Computed values

compound & symmetry & method & result \\
\hline
Ti2GeN & R-3m, #166 & HSE06 & V/N 12.8 Å^3/atom \\
Y2InGa2N5 & I4mm, #107 & HSE06 & theoretical E_g^dir 1.471 eV; median of the energy distribution of optical transitions 6.185 eV \\
AlI2Br & C2/m, #12 & HSE06+D3 & mean first-shell distance at the I site 2.585 angstrom \\
Ru2HfVN4 & R3m, #160 & PBEsol & ρ 10.16 g/cm3; average nearest-neighbor distance 2.046 angstrom; unit-cell parameter a 3.149 angstrom; c-axis length 27.84 angstrom; average Ru-site bond length (6 nearest neighbors) 2.172 angstrom \\